Simulation summary

1. CuCdSn2Sb4 (I-4): PET-OMat-S (machine-learned potential) Voigt–Reuss–Hill shear modulus 12.05 GPa, Hill-averaged Young's modulus 32.89 GPa, C11 49.09 GPa, C12 36.93 GPa, C13 35.47 GPa, C33 51.87 GPa
2. CoNiCu8 (P2/m): SevenNet-l3i5 (machine-learned potential) Voigt–Reuss–Hill shear modulus 50.36 GPa, Hill-averaged Young's modulus 138.1 GPa, ν_VRH 0.371, polycrystalline longitudinal elastic wave velocity v_l 5.228 km s⁻¹, transverse wave speed c_T in a polycrystalline solid 2.370 km s⁻¹, θ_D from the mean sound velocity 351.5 K
3. HfZrIr2As2 (P-4m2): PBEsol Voigt–Reuss–Hill shear modulus 63.56 GPa, Hill-averaged Young's modulus 169.8 GPa, C11 262.4 GPa, C12 117.1 GPa, C13 137.8 GPa, C33 242.1 GPa
4. Nb2Mo4CuPt (Pmmm): PET-OMat-S (machine-learned potential) Voigt–Reuss–Hill shear modulus 58.00 GPa, Hill-averaged Young's modulus 159.1 GPa, ν_VRH 0.372, polycrystalline longitudinal elastic wave velocity v_l 5.131 km s⁻¹, transverse wave speed c_T in a polycrystalline solid 2.318 km s⁻¹, θ_D from the mean sound velocity 309.3 K